{"compound": "tetragonal potassium tetrafluoroiodate", "space_group": "I4/mcm", "method": "r2SCAN shifted to the HSE06 gap", "long-wavelength refractive index": 1.60, "electronic dielectric constant": 2.56, "n(589 nm)": 1.62, "Δn (long-wavelength limit)": 0.128, "birefringence at 589 nm": 0.137, "V_d": 35}
{"compound": "tetragonal Rb2MnBr5", "space_group": "I4mm", "method": "r2SCAN+U+rVV10 shifted to the HSE06 gap", "long-wavelength refractive index": 2.19, "electronic dielectric constant": 4.79, "n(589 nm)": 1.49, "Δn (long-wavelength limit)": 0.436, "birefringence at 589 nm": 0.093, "photon energy at which the direct absorption coefficient reaches 1 μm⁻¹ [eV]": 1.38}
{"compound": "rhombohedral RbNaHg2Br6", "space_group": "R-3", "method": "r2SCAN+rVV10 shifted to the HSE06 gap", "long-wavelength refractive index": 1.86, "electronic dielectric constant": 3.46, "n(589 nm)": 1.93, "Δn (long-wavelength limit)": 0.030, "birefringence at 589 nm": 0.041, "V_d": 17}
{"compound": "monoclinic GaCrS3", "space_group": "C2/c", "method": "r2SCAN shifted to the HSE06 gap", "long-wavelength refractive index": 2.76, "electronic dielectric constant": 7.63, "n(589 nm)": 3.15, "Δn (long-wavelength limit)": 0.071, "birefringence at 589 nm": 0.073, "photon energy at which the direct absorption coefficient reaches 1 μm⁻¹ [eV]": 2.17}
{"compound": "V2Mo2O11", "space_group": "R-3m", "method": "r2SCAN+rVV10 shifted to the HSE06 gap", "long-wavelength refractive index": 2.62, "electronic dielectric constant": 6.85, "n(589 nm)": 3.25, "Δn (long-wavelength limit)": 0.027, "birefringence at 589 nm": 0.144, "photon energy at which the direct absorption coefficient reaches 1 μm⁻¹ [eV]": 1.96}
{"compound": "cubic Cs4PaU3O12", "space_group": "Im-3m", "method": "r2SCAN+U shifted to the HSE06 gap", "long-wavelength refractive index": 2.09, "electronic dielectric constant": 4.35, "n(589 nm)": 2.14, "V_d": 28, "photon energy at which the direct absorption coefficient reaches 1 μm⁻¹ [eV]": 4.72, "calculated offset of the absorption onset above the band gap [eV]": 0.93}
{"compound": "orthorhombic NaSi3As3", "space_group": "Pbam", "method": "r2SCAN shifted to the HSE06 gap", "long-wavelength refractive index": 2.98, "electronic dielectric constant": 8.91, "n(589 nm)": 3.44, "Δn (long-wavelength limit)": 0.246, "birefringence at 589 nm": 0.313, "photon energy at which the direct absorption coefficient reaches 1 μm⁻¹ [eV]": 2.26}
{"compound": "TlIn(CO3)2", "space_group": "C2/c", "method": "r2SCAN shifted to the HSE06 gap", "long-wavelength refractive index": 1.81, "electronic dielectric constant": 3.27, "n(589 nm)": 1.84, "Δn (long-wavelength limit)": 0.155, "birefringence at 589 nm": 0.166, "V_d": 37}
{"compound": "rhombohedral YBi2ScO6", "space_group": "R3", "method": "r2SCAN shifted to the HSE06 gap + spin-orbit coupling", "long-wavelength refractive index": 2.27, "electronic dielectric constant": 5.17, "n(589 nm)": 2.37, "Δn (long-wavelength limit)": 0.050, "birefringence at 589 nm": 0.066, "V_d": 17}
{"compound": "monoclinic LaScTcO6", "space_group": "C2", "method": "r2SCAN shifted to the HSE06 gap", "long-wavelength refractive index": 2.36, "electronic dielectric constant": 5.58, "n(589 nm)": 2.15, "Δn (long-wavelength limit)": 0.093, "birefringence at 589 nm": 0.565, "photon energy at which the direct absorption coefficient reaches 1 μm⁻¹ [eV]": 1.67}
{"compound": "BaScIO6", "space_group": "P312", "method": "r2SCAN shifted to the HSE06 gap", "long-wavelength refractive index": 1.80, "electronic dielectric constant": 3.23, "n(589 nm)": 1.82, "Δn (long-wavelength limit)": 0.051, "birefringence at 589 nm": 0.056, "V_d": 42}
{"compound": "orthorhombic SrSnSe3", "space_group": "Pnma", "method": "r2SCAN+rVV10 shifted to the HSE06 gap", "long-wavelength refractive index": 3.19, "electronic dielectric constant": 10.1, "n(589 nm)": 3.63, "Δn (long-wavelength limit)": 0.329, "birefringence at 589 nm": 0.471, "photon energy at which the direct absorption coefficient reaches 1 μm⁻¹ [eV]": 1.21}